NF₃ adsorbed on the clean m-HfO₂(001) surface, not dissociated, surface concentration 0.95E14 cm-2
functional: r²SCAN+rVV10
remark: the surface is metastable, as it has a lower form; at best metastable, as a reacted form is lower in r2SCAN+rVV10
shortest bond from adsorbate F to surface Hf: 2.41 Å
largest change in F-N bond length on adsorption: 0.151 Å